Computed values

Compound; Symmetry; System; Method; Calculated bandgap [eV]
MAX-phase Nb2GaC; -; -; DFT-r2SCAN; 0.00
monoclinic Pd2AuIn4; C2/m; +3% [010]/[001] shear strain; DFT-r2SCAN; 0.00
hexagonal LiNbTe2; P63/mmc; -; LAK; 0.67
K2MgC2O6; R-3m; -; DFT-PBEsol; 4.02
rhombohedral K2MoBr6; R-3; -; r²SCAN+rVV10; 0.00
tetragonal Ti3CoRh2; P4/mmm; -; PBEsol+DMFT; 0.00
tetragonal Ni2CuSn; P4/mmm; -; DFT-r2SCAN; 0.00
rhombohedral PbHgZn2S4; R3m; -; DFT-r2SCAN; 0.87
trigonal La2N; P-3m1; -; DFT-HSE06; 0.00
monoclinic ordered Sn0.5Si0.125Ge0.375; Cm; under uniaxial strain of +1% in the [001] direction, other dimensions fixed; DFT-r2SCAN; 0.00
orthorhombic SrCu2O3; Pmmn; under uniaxial strain of -1.5% in the [001] direction, other dimensions fixed; BEEF-vdW; 0.00
orthorhombic BaIrGe3; Fmm2; -; DFT-PBEsol; 0.00